Computed values

With r2SCAN + spin-orbit coupling, we obtain for electrons in Ti2NiRuSb2 (I-42d) (remark: The undoped crystal's own electrons and holes change the coefficient by 10 μV/K or more up to 10¹⁹ per cm³ at 600 K and up to 10²⁰ at 900 K, and the second set's often at heavier doping and lower temperature too. Those values hang on the gap, and on giving electrons and holes the same relaxation time. HSE06 gives these bands a gap of 0.75 eV) a maximum S²σ/τ at room temperature of 8.2 ×10¹⁰ W/(m K² s), a maximum S²σ/τ at 600 K of 22 ×10¹⁰ W/(m K² s) and a maximum S²σ/τ at 900 K of 34 ×10¹⁰ W/(m K² s).
With DFT-r2SCAN, we obtain for TbS (Fm-3m) (at 300 K) a cubic anharmonicity of the forces at classical thermal amplitudes as a percentage of the harmonic term of 17, a percentage contribution of four-phonon processes to the scattering of heat-carrying phonons of 46 and an off-diagonal contribution to lattice thermal conductivity in percent of 0.00.
Calculations on BaMg5Sb4 (#164) (300 K) with r2SCAN+rVV10 yield a frequency below which phonons contribute 50% of κL in 100 nm grains of 60 cm^-1 and a frequency below which phonons contribute 90% of κL in 100 nm grains of 117 cm^-1.
With DFT-r2SCAN, we obtain for Ba3HfSn2O9 (#164) (300 K) a phonon frequency below which 50% of the heat is carried of 68 cm^-1 and a phonon frequency below which 90% of the heat is carried of 259 cm^-1.